Computed values

Task: estimate the rev-vdW-DF2 with HSE06 band edges result for a gadolinium-on-tungsten substitution (Gd_W) in WO3 (No. 14) (each chemical potential set to the energy per atom of the pure element) (remark: the guest's 4f shell is frozen; not checked against measurements).
Answer: formation energy with the Fermi level at midgap 2.73 eV and defect charge state q (E_F at midgap) -3 e

Q: What does HSE06 give for an interstitial nitrogen atom (N_i) in baddeleyite (ZrO2) (each chemical potential set to the energy per atom of the pure element) (remark: a lower state may be missing; not checked against measurements)?
A: The formation energy with the Fermi level at midgap is 4.52 eV, the defect charge state q (E_F at midgap) is -1 e, the charge-state +3 formation energy (E_F at the VB maximum) is -1.36 eV, the charge-state +2 formation energy (E_F at the VB maximum) is -0.13 eV, the charge-state +1 formation energy (E_F at the VB maximum) is 2.02 eV and the charge-state -1 formation energy (E_F at the VB maximum) is 7.15 eV.

Task: estimate the r²SCAN with HSE06 band edges result for an interstitial phosphorus atom (P_i) in GeSi3 (No. 115) (ordered alloy, elemental reference states for all atomic chemical potentials) (remark: a lower state may be missing; not checked against measurements).
Answer: formation energy with the Fermi level at midgap 3.23 eV and defect charge state q (E_F at midgap) 0.00 e

Task: estimate the rev-vdW-DF2 with HSE06 band edges result for an interstitial silicon atom (Si_i) in CuAu-I AlGaAs2 (ordered alloy, elemental reference states for all atomic chemical potentials) (remark: a lower state may be missing; not checked against measurements).
Answer: formation energy with the Fermi level at midgap 3.51 eV and defect charge state q (E_F at midgap) 0.00 e

Q: What does rev-vdW-DF2 with HSE06 band edges give for an interstitial hydrogen atom (H_i) in α-SnO (each chemical potential set to the energy per atom of the pure element) (remark: an unsure finite-size correction; not checked against measurements)?
A: The formation energy with the Fermi level at midgap is 1.27 eV and the defect charge state q (E_F at midgap) is 1 e.

Q: What does r²SCAN with HSE06 band edges give for a nitrogen-on-oxygen substitution (N_O) in hexagonal La2O3 (Wyckoff site 1a, neighbours La: 6, O: 6, mean distance 2.94 Å, each chemical potential equal to the energy per atom of the pure element) (remark: not checked against measurements)?
A: The formation energy with the Fermi level at midgap is 4.92 eV and the defect charge state q (E_F at midgap) is -1 e.

Task: estimate the HSE06 result for a tantalum-on-carbon substitution (Ta_C) in 3C-SiC (No. 216) (each chemical potential set to the energy per atom of the pure element) (remark: a hybrid suits this metal reservoir poorly; not checked against measurements).
Answer: formation energy with the Fermi level at midgap 7.97 eV, defect charge state q (E_F at midgap) 1 e, charge-state +3 formation energy (E_F at the VB maximum) 5.24 eV and charge-state +1 formation energy (E_F at the VB maximum) 6.86 eV

Q: What does r²SCAN with HSE06 band edges give for a molybdenum-on-copper substitution (Mo_Cu) in cuprite Cu2O (each chemical potential set to the energy per atom of the pure element) (remark: not checked against measurements)?
A: The formation energy with the Fermi level at midgap is 1.78 eV and the defect charge state q (E_F at midgap) is 1 e.

Q: What does r²SCAN+rVV10 with HSE06 band edges give for a bismuth-on-selenium substitution (Bi_Se) in 2H-WSe2 (each chemical potential set to the energy per atom of the pure element) (remark: not checked against measurements)?
A: The formation energy with the Fermi level at midgap is 2.28 eV and the defect charge state q (E_F at midgap) is -1 e.

Task: estimate the HSE06 result for an interstitial silicon atom (Si_i) in cubic BN (each chemical potential set to the energy per atom of the pure element) (remark: a lower state may be missing; the guest may have taken a host atom's site; not checked against measurements).
Answer: formation energy with the Fermi level at midgap 13.19 eV, defect charge state q (E_F at midgap) 0.00 e, charge-state +2 formation energy (E_F at the VB maximum) 7.53 eV and charge-state 0 formation energy (E_F at the VB maximum) 13.19 eV

Q: What does r²SCAN with HSE06 band edges give for a vanadium-on-hafnium substitution in HfO2 (No. 29) (each chemical potential set to the energy per atom of the pure element) (remark: not checked against measurements)?
A: The formation energy with the Fermi level at midgap is 4.08 eV and the defect charge state q (E_F at midgap) is -1 e.

Task: estimate the r²SCAN with HSE06 band edges result for a palladium-on-silicon substitution (Pd_Si) in β-Si3N4 (each chemical potential set to the energy per atom of the pure element) (remark: not checked against measurements).
Answer: formation energy with the Fermi level at midgap 7.91 eV and defect charge state q (E_F at midgap) -1 e

Q: What does r²SCAN with HSE06 band edges give for Sb on Zn's site in ZnInGaO4 (R3m) (with the pure elements as reservoirs) (remark: an unsure finite-size correction; not checked against measurements)?
A: The formation energy with the Fermi level at midgap is -0.18 eV and the defect charge state q (E_F at midgap) is 3 e.

Task: estimate the HSE06 result for a lanthanum-on-molybdenum substitution (La_Mo) in 3R-MoS2 (each chemical potential set to the energy per atom of the pure element) (remark: a hybrid suits this metal reservoir poorly; not checked against measurements).
Answer: formation energy with the Fermi level at midgap 2.09 eV, defect charge state q (E_F at midgap) -2 e, charge-state -2 formation energy (E_F at the VB maximum) 3.42 eV and charge-state -3 formation energy (E_F at the VB maximum) 4.50 eV

Task: estimate the HSE06 result for a cobalt-on-titanium substitution (Co_Ti) in macedonite (TiPbO3) (each chemical potential set to the energy per atom of the pure element) (remark: a hybrid suits this metal reservoir poorly; not checked against measurements).
Answer: formation energy with the Fermi level at midgap 5.67 eV, defect charge state q (E_F at midgap) -2 e, charge-state -1 formation energy (E_F at the VB maximum) 7.47 eV and charge-state -2 formation energy (E_F at the VB maximum) 8.82 eV

Q: What does r²SCAN+rVV10 with HSE06 band edges give for an interstitial lithium atom (Li_i) in 2H-WS2 (each chemical potential set to the energy per atom of the pure element) (remark: a lower state may be missing; not checked against measurements)?
A: The formation energy with the Fermi level at midgap is -0.88 eV and the defect charge state q (E_F at midgap) is 1 e.

Q: What does HSE06 give for a magnesium-on-hafnium substitution (Mg_Hf) in ZrHfO4 (No. 2) (ordered alloy, elemental reference states for all atomic chemical potentials) (remark: a hybrid suits this metal reservoir poorly; not checked against measurements)?
A: The formation energy with the Fermi level at midgap is 4.79 eV, the defect charge state q (E_F at midgap) is -2 e, the charge-state 0 formation energy (E_F at the VB maximum) is 7.56 eV and the charge-state -2 formation energy (E_F at the VB maximum) is 10.23 eV.

Task: estimate the rev-vdW-DF2 with HSE06 band edges result for interstitial Co in bixbyite In2O3 (Ia-3) (with the pure elements as reservoirs) (remark: a lower state may be missing; an unsure finite-size correction; not checked against measurements).
Answer: formation energy with the Fermi level at midgap 0.67 eV and defect charge state q (E_F at midgap) 3 e

Task: estimate the r²SCAN with HSE06 band edges result for a substitutional Bi impurity at the Al site in alpha-aluminum oxide (dopant-favourable growth limit, (Δμ_Bi, Δμ_Al) = (-1.77, -6.62) eV with respect to the elements) (remark: not checked against measurements).
Answer: formation energy with the Fermi level at midgap 4.27 eV

Q: What does HSE06 give for a tin-on-arsenic substitution (Sn_As) in zinc-blende InAs (No. 216) (each chemical potential set to the energy per atom of the pure element) (remark: not checked against measurements)?
A: The formation energy with the Fermi level at midgap is 1.87 eV, the defect charge state q (E_F at midgap) is 0.00 e, the charge-state +1 formation energy (E_F at the VB maximum) is 1.79 eV, the charge-state 0 formation energy (E_F at the VB maximum) is 1.87 eV and the charge-state -1 formation energy (E_F at the VB maximum) is 2.24 eV.

Task: estimate the r²SCAN with HSE06 band edges result for an interstitial copper atom (Cu_i) in rutile TiO2 (No. 136) (each chemical potential set to the energy per atom of the pure element) (remark: a lower state may be missing; not checked against measurements).
Answer: formation energy with the Fermi level at midgap 0.57 eV and defect charge state q (E_F at midgap) 2 e

Task: estimate the rev-vdW-DF2 with HSE06 band edges result for a gallium-on-calcium substitution (Ga_Ca) in cubic CaF2 (each chemical potential set to the energy per atom of the pure element) (remark: not checked against measurements).
Answer: formation energy with the Fermi level at midgap 5.63 eV and defect charge state q (E_F at midgap) 1 e

Q: What does HSE06 give for a ruthenium-on-beryllium substitution (Ru_Be) in wurtzite BeO (No. 186) (each chemical potential set to the energy per atom of the pure element) (remark: a hybrid suits this metal reservoir poorly; not checked against measurements)?
A: The formation energy with the Fermi level at midgap is 8.85 eV, the defect charge state q (E_F at midgap) is 0.00 e, the charge-state +3 formation energy (E_F at the VB maximum) is 2.48 eV, the charge-state +2 formation energy (E_F at the VB maximum) is 2.69 eV, the charge-state +1 formation energy (E_F at the VB maximum) is 5.08 eV and the charge-state 0 formation energy (E_F at the VB maximum) is 8.85 eV.

Task: estimate the HSE06 result for Sn on Al's site in AlSb (F-43m) (with the pure elements as reservoirs) (remark: a lower state may be missing; not checked against measurements).
Answer: formation energy with the Fermi level at midgap 1.00 eV, defect charge state q (E_F at midgap) 1 e, charge-state +1 formation energy (E_F at the VB maximum) 0.12 eV, charge-state 0 formation energy (E_F at the VB maximum) 1.59 eV and charge-state -1 formation energy (E_F at the VB maximum) 3.16 eV

Q: What does rev-vdW-DF2 with HSE06 band edges give for an arsenic-on-tellurium substitution (As_Te) in rhombohedral Sb2Te3 (No. 166) (6c site, 3 antimony neighbours, average distance 3.00 Å, chemical potentials fixed at the pure-element values) (remark: an unsure finite-size correction; not checked against measurements)?
A: The formation energy with the Fermi level at midgap is 0.23 eV and the defect charge state q (E_F at midgap) is -1 e.

Q: What does r²SCAN with HSE06 band edges give for a chlorine-on-oxygen substitution (Cl_O) in cubic TiSrO3 (No. 221) (each chemical potential set to the energy per atom of the pure element) (remark: not converged with the cell's size; not checked against measurements)?
A: The formation energy with the Fermi level at midgap is 2.23 eV and the defect charge state q (E_F at midgap) is 1 e.

Q: What does r²SCAN with HSE06 band edges give for a hydrogen-on-oxygen substitution (H_O) in ferroelectric TaLiO3 (No. 161) (each chemical potential set to the energy per atom of the pure element) (remark: not checked against measurements)?
A: The formation energy with the Fermi level at midgap is 3.51 eV and the defect charge state q (E_F at midgap) is 1 e.

Q: What does r²SCAN+rVV10 with HSE06 band edges give for interstitial Ru in In3AlAs4 (P-43m) (an ordered alloy, with the pure elements as reservoirs) (remark: a lower state may be missing; not checked against measurements)?
A: The formation energy with the Fermi level at midgap is 2.77 eV and the defect charge state q (E_F at midgap) is 1 e.

Task: estimate the HSE06 result for a ruthenium-on-indium substitution (Ru_In) in Al7InN8 (No. 8) (ordered alloy, elemental reference states for all atomic chemical potentials) (remark: a hybrid suits this metal reservoir poorly; not checked against measurements).
Answer: formation energy with the Fermi level at midgap 2.07 eV, defect charge state q (E_F at midgap) 1 e, charge-state +2 formation energy (E_F at the VB maximum) -1.03 eV, charge-state +1 formation energy (E_F at the VB maximum) -0.20 eV, charge-state 0 formation energy (E_F at the VB maximum) 2.64 eV and charge-state -1 formation energy (E_F at the VB maximum) 6.00 eV

Task: estimate the r²SCAN with HSE06 band edges result for an interstitial sodium atom (Na_i) in wurtzite InN (No. 186) (each chemical potential set to the energy per atom of the pure element) (remark: an unsure finite-size correction; a lower state may be missing; not checked against measurements).
Answer: formation energy with the Fermi level at midgap 0.13 eV and defect charge state q (E_F at midgap) 1 e

Q: What does r²SCAN with HSE06 band edges give for C on F's site in rutile MgF2 (P42/mnm) (with the pure elements as reservoirs) (remark: not checked against measurements)?
A: The formation energy with the Fermi level at midgap is 11.39 eV and the defect charge state q (E_F at midgap) is 0.00 e.

Task: estimate the rev-vdW-DF2 with HSE06 band edges result for a gallium-on-silicon substitution (Ga_Si) in Si2ON2 (No. 36) (each chemical potential set to the energy per atom of the pure element) (remark: not checked against measurements).
Answer: formation energy with the Fermi level at midgap 2.12 eV and defect charge state q (E_F at midgap) -1 e